Compound, Space group, System, Theory, Remark, Result
Pb2SnZrO6, P4/mmm, -, PBEsol, -, CBM effective mass 0.26 mₑ
Ge2HfN4, Pm, +4.5% biaxial strain in the (010) plane, HSE06@PBE, -, calculated bandgap 2.20 eV
Ge2As2O5, P-3m1, using the Ge2Sb2O5 cell parameters, r²SCAN, doubtful, average DOS within approximately ±0.2 eV of the Fermi level 0.095 states/eV per atom
lithium auride (LiAu), Pm-3m, using the LiHg cell parameters, r²SCAN, -, average DOS within approximately ±0.2 eV of the Fermi level 0.205 states/eV per atom; C11 14.97 GPa; C12 20.87 GPa; C44 22.73 GPa
Ni2Fe3, C2/m, -2.4% biaxial strain parallel to (100), CHGNet 0.3.0 (machine-learned potential), -, cell volume per atom 11.2 Å3/atom
NaNbCl6, -, sheet, r²SCAN, -, ionization energy 8.02 eV
AlGaAsSb, R3m, +1% biaxial strain parallel to (10-10), PBEsol, -, cell volume per atom 26.1 Å3/atom
Mo2W2S5Se3, P3m1, +3.6% biaxial strain parallel to (0001), PET-MAD-S 1.6+D3(BJ) (machine-learned potential), without LO-TO splitting, highest-frequency Γ mode without LO–TO splitting 415 cm⁻¹
AuMgNa4, I422, -1.5% biaxial strain parallel to (110), PBEsol, -, strain perpendicular to the (110) plane 1.023 %
Al3NiCoRu, P3m1, -, PET-OMat-S (machine-learned potential), -, cell volume per atom 12.4 Å3/atom
BiIn3Se2Te4, Imm2, -, PET-OMAD-S (machine-learned potential), without LO-TO splitting, highest-frequency Γ mode without LO–TO splitting 136 cm⁻¹
Cu2LiNaSe2, Immm, -2% biaxial strain parallel to (001), PET-OMat-S+D3(BJ) (machine-learned potential), -, cell volume per atom 23.0 Å3/atom
M'-yttrium tantalate, -, -0.5% biaxial strain parallel to (100), TPSS, -, reciprocal of the direction-averaged inverse hole effective mass 1.832 mₑ
TiNiSi, F-43m, -, PBE, -, mass per unit volume 5.158 g/cc; ⟨d_NN⟩ 2.415 angstrom; a 5.576 angstrom; average distance from the Ti site to its 4 nearest neighbors 2.415 angstrom
nickel oxide (NiO), Fm-3m, -, PBEsol, not the ground state, net spin moment 0.80 Bohr magnetons per atom
Sn2CSi5, Cmm2, -, LDA, -, formation energy from the elements 0.36 eV atom⁻¹